First-principles data

Formula	System	Theory	Remark	Et − EV (+1/0, m-HfO2) [eV]
H atom in an interstitial position near the boundary between monoclinic HfO2(001) and amorphous SiO2	within amorphous SiO2, 4.4 Å off interface 2, attached to 1 O in charge state q = +1, to 1 Si in charge state q = -1	TASK	one site in one model; a metastable level in HSE06; its depth differs with its charge; the same calculation in HSE06 missed its lab check	4.24